Simulation summary

compound; symmetry; method; net moment [μB per atom]
monoclinic CsBr2Cl6; C2/c; r2SCAN+rVV10; 0.00